Computed values

## HgTl2Te4 (space group I-4)
AM05 results
remark: doubtful: it includes the strain energy of another functional's geometry
E_f: -0.09 eV atom⁻¹

## GeSc2Te4 (space group I-4m2)
rSCAN results
remark: doubtful: it includes the strain energy of another functional's geometry
E_f: -0.93 eV atom⁻¹

## PtPdSi (space group P63/mmc)
r²SCAN results
remark: doubtful: it includes the strain energy of another functional's geometry
E_f: -0.37 eV atom⁻¹

## ScPbSbBr2 (space group P-6m2)
LAK results
remark: doubtful: it includes the strain energy of another functional's geometry
E_f: -0.61 eV atom⁻¹